| formula | system | functional | remark | result |
|---|---|---|---|---|
| Mo(CH3C(CH2)(CH3)N)((CH3)3CN)Cl2 adsorbed on Mo(110) | - | rev-vdW-DF2 | - | nearest-neighbour distance from adsorbate Mo to surface Mo 2.51 Å; smallest bond length between C of the adsorbate and Mo of the surface 2.27 Å; smallest bond length between H of the adsorbate and Mo of the surface 2.04 Å; smallest bond length between N of the adsorbate and Mo of the surface 2.08 Å; smallest bond length between Cl of the adsorbate and Mo of the surface 2.58 Å; C-H bond length of the adsorbed species 1.15 Å |
| Mo(CO)6 on bare beta-Mo2N(001) | coverage 0.69 per nm², intact | r2SCAN+rVV10 | the surface is metastable, as it has a lower form; at best metastable, as a reacted form is lower in r2SCAN+rVV10 | nearest adsorbate Mo–surface Mo bond distance 2.88 Å; shortest O_ads–Mo_surf bond distance 2.12 Å; shortest C_ads–Mo_surf bond distance 2.10 Å; largest Mo-C bond length change, adsorbed minus free molecule 0.302 Å; largest C-O bond length change, adsorbed minus free molecule 0.210 Å |